We ran r2SCAN meta-GGA on Sn3Ca5F in I4/mcm and found that its energy of formation is -1.36 eV/atom.

When RuFe4Ta5 in P4/mmm is calculated with r2SCAN meta-GGA, the energy of formation is -0.13 eV/atom.

When Sr2FeTcO6 in I4/m is calculated with r²SCAN+U, the energy of formation is -2.46 eV/atom.

When IrAc2LiO6 in R-3 is calculated with r2SCAN meta-GGA, the energy of formation is -2.59 eV/atom.

We ran r2SCAN meta-GGA on NiCaBN in P4/nmm and found that its energy of formation is -0.98 eV/atom.

When C10H10N12NiO2 in P21/c is calculated with r²SCAN+rVV10, the energy of formation is -0.07 eV/atom.

When La2(SeO4)3 in C2/c is calculated with r2SCAN meta-GGA, the energy of formation is -1.74 eV/atom. When La2(SeO4)3 (phase not stated) is measured, the formation enthalpy is -688.2 kcal/mol (298 K).

We ran r2SCAN meta-GGA on ZrTiC in C2/m and found that its energy of formation is -0.70 eV/atom.

When Yb2PdWO6 in C2/m is calculated with r²SCAN+U, the energy of formation is -2.52 eV/atom.

We ran r2SCAN meta-GGA on GaMnCoSe4 in P4122 and found that its energy of formation is -0.58 eV/atom.

When Ba2Ag2USe5 in C2/m is calculated with r²SCAN+rVV10, the energy of formation is -1.52 eV/atom.

When NiTiZr2 in P4mm is calculated with r2SCAN meta-GGA, the energy of formation is -0.15 eV/atom.

We ran r2SCAN meta-GGA on CuPt2Pd in P4/mmm and found that its energy of formation is -0.09 eV/atom.

We ran r2SCAN meta-GGA on PbLiNaO3 in C2/m and found that its energy of formation is -1.53 eV/atom.

When HfZr2TiCu2 in P4mm is calculated with r2SCAN meta-GGA, the energy of formation is -0.12 eV/atom.

When Ir4Th2LiSi3 in P-4m2 is calculated with r2SCAN meta-GGA, the energy of formation is -1.05 eV/atom.

We ran r²SCAN+rVV10 on Sn2LaCsBr8 in P-1 and found that its energy of formation is -1.46 eV/atom.

We ran r2SCAN meta-GGA on Fe5Ni6Rh in Cmmm and found that its energy of formation is -0.11 eV/atom.

We ran r²SCAN+rVV10 on Y2SeBr2 in R-3m and found that its energy of formation is -1.99 eV/atom.

When Ga3PdY3Si2 in P-62m is calculated with r2SCAN meta-GGA, the energy of formation is -0.80 eV/atom.

When MnPt3 in I4/mmm is calculated with r2SCAN meta-GGA, the energy of formation is -0.44 eV/atom.

We ran r2SCAN meta-GGA on Rh8Ir2Pt in C2/m and found that its energy of formation is -0.03 eV/atom.

We ran r2SCAN meta-GGA on Ir2CoMo in Amm2 and found that its energy of formation is -0.23 eV/atom.

We ran r2SCAN meta-GGA on CaAsO2Cl in P21/m and found that its energy of formation is -2.18 eV/atom.

We ran r²SCAN+U on Ni2Ba2KF9 in R3m and found that its energy of formation is -3.25 eV/atom.

When Ga2MgF6 in C2/c is calculated with r2SCAN meta-GGA, the energy of formation is -2.90 eV/atom.

When MnInO3 in P21/m is calculated with r²SCAN+U, the energy of formation is -1.91 eV/atom.

We ran r2SCAN meta-GGA on Ir2Rh2Fe in Immm and found that its energy of formation is -0.06 eV/atom.

We ran r2SCAN meta-GGA on Sn2Ni9Cr in P4/mmm and found that its energy of formation is -0.06 eV/atom.

We ran r²SCAN+rVV10 on AuCsSeS2 in C2/c and found that its energy of formation is -0.57 eV/atom.

When RuNiFeTa in Pmmm is calculated with r2SCAN meta-GGA, the energy of formation is -0.21 eV/atom.

We ran r2SCAN meta-GGA on Al4ZnCa3 in Pmmn and found that its energy of formation is -0.29 eV/atom.